Calculated properties

According to HSE06, tetragonal NaLiTeO4 [I-4] (+1.6% uniaxial strain parallel to [110]) (remark: without LO-TO splitting) has an ω_max(Γ) of 817 cm^-1.
According to PBEsol, orthorhombic Y3Lu3Al2O2 [Fmmm] has an aggregate shear-wave velocity V_S of 2.766 km s⁻¹ and a Θ_D (elastic) of 338.7 K.